crystal; system; method; remark; log10(net TOF / s⁻¹) at 150 °C, without competing reactions; log10(net TOF / s⁻¹) at 250 °C, without competing reactions; log10(net TOF / s⁻¹) at 350 °C, without competing reactions; log10(net TOF / s⁻¹) at 450 °C, without competing reactions
amorphous HfO2 with 6.7×10¹⁴ OH/cm²; reaction Si2H6 → SiH3* + SiH3*, 1.19 nm² periodic slab, gas held at 10 Pa; transition-state theory on rev-vdW-DF2//r²SCAN+rVV10; "this method missed its lab check on sticking probabilities; one patch of a glass that a learned potential made; other bonds change too; the product can fall back, so it assumes a further step that takes 1 s; with estimated vibrations"; -9.2; -10.1; -10.6; -11.0